Calculated properties

Cd2HgSTe2 (I-4m2) / MGGAC / hole mass (harmonic mean over directions) 0.265 m_e
Zr2Mo2CN3 (Cmmm) / HSE06 / theoretical band gap 0.00 eV
Pt3Pd (Pm-3m), on the lattice of Pt3Ag / BEEF-vdW / density of states within about 0.2 eV of the Fermi level 2.027 states/eV per atom / Drude plasma energy (mean over directions) 6.892 eV / resistivity times mean free path, ρλ (mean over directions) 4.643 10⁻¹⁶ Ω m²
Ba2Sr4Ni2SO7 (P-1) / PBEsol (remark: doubtful) / mean electron mass 1.81 electron masses
fluorite-type PtAl2 (Fm-3m), +2.25% shear strain between [001] and [110] / PET-MAD-S 1.6 (machine-learned potential) / lowest optical phonon at the zone centre (negative if imaginary) 228.7 cm⁻¹
BaVBiO6 (P312) / PET-OMAD-S (machine-learned potential) / volume 15.5 Å³ per atom
HfIrCu4 (F-43m) / SOGGA11 / energy of formation -0.22 eV per atom
Hg4Te3Se (Pm) / rVV10 / shear modulus (Hill average) 8.03 GPa / Young's modulus (Hill average) 21.62 GPa / highest zone-centre vibration of the computed cell 153.6 cm⁻¹ / energy of mixing from HgSe and HgTe in the Pnma structure 4.728 meV/atom / Poisson's ratio (Hill average) 0.345
SrCO3 (R3m) / BEEF-vdW / lowest optical phonon at the zone centre (negative if imaginary) 57.33 cm⁻¹
FeTaO4 (I-4m2), -2.4% biaxial strain in the (001) plane / HSE06 (remark: doubtful: the result may have an error that comes from the set-up or the analysis) / largest spin moment on one atom 4.104 μB [measured: unstrained FeTaO4 (P42/mnm): ordered moment = 2.96 μB (for Fe, 77 K)]
TlAgSe (P4/nmm) / HSE06 / theoretical smallest direct gap 1.432 eV
ZnIn2SnSb4 (I-42m) / PET-OMat-S (machine-learned potential) / energy of formation -0.08 eV per atom
SiNbC2 (I41/amd) / LDA (remark: doubtful: it includes the strain energy of another functional's geometry) / energy of formation 0.20 eV per atom
HCl (P63mc) / HSE06 / theoretical smallest direct gap 7.011 eV
CsZnSb (P-6m2) / PBEsol (remark: without LO-TO splitting) / top optical phonon 203 cm⁻¹
RuPSe (P21/c), +2.25% biaxial strain in the (001) plane / PBEsol / lowest optical phonon at the zone centre (negative if imaginary) 130.6 cm⁻¹